DFT results

LDA gives the point defect Ge_Al in Bi₂FeAlO₆ (bismuth iron aluminum oxide) (R3) (1-in-4 replacement) (remark: doubtful: it includes the strain energy of another functional's geometry) a substitutional energy of 4.00 eV.
PBE gives the point defect Te_Sb (next to 1 Ga and 3 In) in InGa₃AlSb₅ (indium gallium aluminum antimonide) (Cm) (1-in-15 replacement) (remark: doubtful) a substitutional energy of -0.16 eV.
PBE gives the point defect S_P (site 2 of 2) in Ga₃P₂As (P3m1) (1-in-8 replacement) a substitutional energy of 0.40 eV.
AM05 gives Sn substituting for Bi in zinc-blende GaBi (F-43m) (1 in 16) (remark: doubtful: it includes the strain energy of another functional's geometry) a substitutional energy of 0.04 eV.
PBE gives the point defect Se_Sb in In₃As₂Sb (I4̄m2) (1-in-5 replacement) (remark: doubtful: it includes the strain energy of another functional's geometry) a substitutional energy of -0.75 eV.
PET-OMat-S (machine-learned potential) gives the point defect Hf_Ti (15-fold site) in Ti₇Nb₃Si₆ (titanium niobium silicide) (P6̄2m) (1-in-14 replacement) a substitutional energy of -0.08 eV.
MACE-MPA-0 (machine-learned potential) predicts that Mg substituting for Ti (site 2 of 2) in WTi3C4 (R-3m) (1 in 12) has a substitutional energy of 3.32 eV.
SevenNet-0 (machine-learned potential) predicts that Br substituting for Cl in TlCl (Cmcm) (1 in 12) has a substitutional energy of 0.24 eV.
vdW-DF2 predicts that the point defect Al_Si in PbSiC₂ (P4̄m2) (1-in-8 replacement) (remark: doubtful: it includes the strain energy of another functional's geometry) has a substitutional energy of -0.49 eV.
PBEsol+D3 predicts that the point defect Pb_Ga in InGaPAs (P4̄m2) (biaxially strained by +1.5% in the ordered crystal's own (001) plane, 1 out of 8) (remark: doubtful: it includes the strain energy of another functional's geometry) has a substitutional energy of 1.39 eV.
r²SCAN gives In substituting for Pb in Pb2ZrTiO6 (Pmm2) (1 in 8) (remark: doubtful: it includes the strain energy of another functional's geometry) a substitutional energy of 1.01 eV.
r²SCAN predicts that the point defect P_Ge (site 9 of 15) in SnGe₁₅ (tin germanide) (Cm) (1-in-30 replacement) (remark: doubtful: it includes the strain energy of another functional's geometry) has a substitutional energy of 0.56 eV.
PBE predicts that the point defect N_O in hexagonal lithium peroxide (P6₃/mmc) (1-in-16 replacement) has a substitutional energy of 3.37 eV.
LDA predicts that the point defect Cd_Sn in Cu₃Sn intermetallic (P6₃/mmc) (1-in-6 replacement) (remark: doubtful: it includes the strain energy of another functional's geometry) has a substitutional energy of 0.06 eV.
PBEsol predicts that In substituting for Mg in KMgScN2 (P-4m2) (1 in 8) has a substitutional energy of 2.37 eV.
PBE predicts that B substituting for Si in Ge2Si (P21/m) (1 in 8) (remark: doubtful) has a substitutional energy of 0.76 eV.
MACE-MPA-0 (machine-learned potential) predicts that C substituting for N (site 4 of 4) in α-Si3N4 (P31c) (1 in 16) has a substitutional energy of 3.08 eV.
MACE-MPA-0 (machine-learned potential) gives Se substituting for S in rock-salt SrS (Fm-3m) (1 in 27) a substitutional energy of 0.21 eV.
PET-OMat-S (machine-learned potential) gives the point defect Pd_Ag in gamma-CuTi-type TiAg (1-in-16 replacement) a substitutional energy of -0.79 eV.
r²SCAN gives vanadium at the Ta position in TiTaNbC₃ (titanium tantalum niobium carbide) (P3m1) (1-in-4 replacement) a substitutional energy of 0.65 eV.
PBE gives As substituting for P (site 1 of 3) in NaGe3P3 (Pmc21) (1 in 12) a substitutional energy of 0.07 eV.
PBEsol predicts that the point defect In_Pb in ScPb₂TaO₆ (scandium lead tantalum oxide) (Amm2) (1-in-8 replacement) has a substitutional energy of 1.17 eV.
PBEsol predicts that the point defect Zn_Si (next to 1 Nb, 5 Pt and 2 Si) in NbPt₂Si₃ (niobium platinum silicide) (Pmc2₁) (1-in-12 replacement) has a substitutional energy of 1.25 eV.
PET-OMAD-S (machine-learned potential) predicts that Cu substituting for Hg in Mg2HgSeTe2 (I-4m2) (1 in 5) has a substitutional energy of 0.44 eV.